amorphous HfO₂ surface at a coverage of 6.7 OH per nm², C atom (bonded to H, 2 C and Mg; one of 6 alike) of intact adsorbed MgCp2, adsorbed at an areal density of 0.84/nm² by r2SCAN on r2SCAN+rVV10 geometries (remark: one small patch, and a learned potential made the glass; partly dissociated, with a bond stretched by over 18%) => initial-state Bader charge of C (no core hole) -0.18 e, Bader charge on core-ionised C, counting the hole's positive charge -1.30 e, screening electrons gained by the adsorbate with the core hole (Bader count, which overstates charge transfer) 0.08, spread of initial-state C 1s binding-energy shifts over like sites (maximum minus minimum) 0.28 eV
dried amorphous SiO2, with strained, exposed Si and 1.4 free OH per nm², C atom (in C2H6N; bonded to 3 H and N; one of 2 alike) of reacted ZrCp(NMe2)3 (split into C9H17N2Zr (on O) and C2H6N (on Si)), coverage 0.69 per nm² by r2SCAN on r2SCAN+rVV10 geometries (remark: one small patch, and a learned potential made the glass; the surface is metastable, as it has a lower form; other products may be lower) => initial-state Bader charge of C (no core hole) 0.37 e, Bader charge on core-ionised C, counting the hole's positive charge -0.76 e, screening electrons gained by the adsorbate with the core hole (Bader count, which overstates charge transfer) 0.10, spread of initial-state C 1s binding-energy shifts over like sites (maximum minus minimum) 0.22 eV
bare W(110), C atom (bonded to 3 H and N; one of 3 alike) of intact adsorbed NMe3, coverage 0.88 per nm² by r2SCAN on r2SCAN+rVV10 geometries => initial-state Bader charge of C (no core hole) 0.29 e, Bader charge on core-ionised C, counting the hole's positive charge -0.81 e, screening electrons gained by the adsorbate with the core hole (Bader count, which overstates charge transfer) 0.37
clean Mo(110), C atom (bonded to O and 2 C, and to Mo of the surface) of intact adsorbed acetone, adsorbed at an areal density of 0.89/nm² by r2SCAN on r2SCAN+rVV10 geometries => initial-state Bader charge of C (no core hole) 0.17 e, Bader charge on core-ionised C, counting the hole's positive charge -0.63 e, screening electrons gained by the adsorbate with the core hole (Bader count, which overstates charge transfer) 0.72
bare TiN(100) surface, C atom (bonded to 3 H and Al, and to Ti of the surface; one of 2 alike) of intact adsorbed AlMe3, adsorbed at an areal density of 0.86/nm² by r2SCAN on r2SCAN+rVV10 geometries => initial-state Bader charge of C (no core hole) -0.78 e
RuAl (ruthenium monoaluminide) (space group Pm3̄m, cubic), diffusion of interstitial C, at the highest-energy saddle point for 3D diffusion, C coordinated by 2 Ru and 2 Al by DFT-r2SCAN => C Bader charge -1.39 e, C Bader volume 10.4 Å3
Ru (space group Fm-3m), interstitial C at the coherent twin boundary on (111) by DFT-r2SCAN => Bader charge of C at the lowest-energy site in the fault -0.89 e, nearest-neighbour distance of C at the lowest-energy site in the fault 1.967 Å, net atomic charge of C from Bader analysis, far from the fault -0.90 e, dNN(C) far from the fault 2.016 Å, relaxation volume at a bulk-like site far from the fault plane 7.2 Å3
Ir(111)-(2×2)-O (θ = 1/4, fcc sites), C atom (in CH3Zn; bonded to 3 H and Zn) of reacted ZnMe2 (split into CH3Zn (on Ir) and CH3 (on Ir)), adsorbed at an areal density of 0.98/nm² by r2SCAN on r2SCAN+rVV10 geometries (remark: other products may be lower) => initial-state Bader charge of C (no core hole) -0.31 e, Bader charge on core-ionised C, counting the hole's positive charge -1.19 e, screening electrons gained by the adsorbate with the core hole (Bader count, which overstates charge transfer) 0.56
Si(100)-(2×1):H with H–Si–Si–H dimers, C atom (in C7H7O; bonded to H and 2 C; one of 5 alike) of reacted benzaldehyde (turned into C7H7O (with H from the slab, on Si)), adsorbed at an areal density of 0.85/nm² by r2SCAN on r2SCAN+rVV10 geometries (remark: other products may be lower) => initial-state Bader charge of C (no core hole) -0.07 e, Bader charge on core-ionised C, counting the hole's positive charge -1.27 e, screening electrons gained by the adsorbate with the core hole (Bader count, which overstates charge transfer) 0.10, spread of initial-state C 1s binding-energy shifts over like sites (maximum minus minimum) 0.08 eV
amorphous InGaZnO₄ surface at a coverage of 6.9 OH per nm², C atom (bonded to 3 H and C; one of 3 alike) of intact adsorbed InEt3, adsorbed at an areal density of 0.86/nm² by r2SCAN on r2SCAN+rVV10 geometries (remark: one small patch, and a learned potential made the glass; the surface is metastable, as it has a lower form) => initial-state Bader charge of C (no core hole) -0.03 e, Bader charge on core-ionised C, counting the hole's positive charge -1.11 e, screening electrons gained by the adsorbate with the core hole (Bader count, which overstates charge transfer) 0.06, spread of initial-state C 1s binding-energy shifts over like sites (maximum minus minimum) 0.11 eV
alpha-aluminum(III) oxide, Ga–C complex (Ga_Al–C_Al), charge +1, atom: C with 3 O at 1.30 Å, part of the defect by DFT-r2SCAN => ground-state partial charge on carbon from Bader analysis 2.35 e
β-Si₃N₄(0001) slab terminated by 6.0 NH₂ and 6.0 NH per square nanometer of surface, C atom (in C5MoO5; bonded to O and Mo; C-O 1.15 Å, C-Mo 2.04 Å; one of 4 alike) of the adsorbed product of the step Mo(CO)6 → Mo(CO)5* + CO, adsorbed at an areal density of 0.67/nm² by r2SCAN on r2SCAN+rVV10 geometries (remark: the product may have lower forms) => initial-state Bader charge of C (no core hole) 0.85 e, Bader charge on core-ionised C, counting the hole's positive charge 0.30 e, screening electrons gained by the adsorbate with the core hole (Bader count, which overstates charge transfer) 0.13, spread of initial-state C 1s binding-energy shifts over like sites (maximum minus minimum) 0.14 eV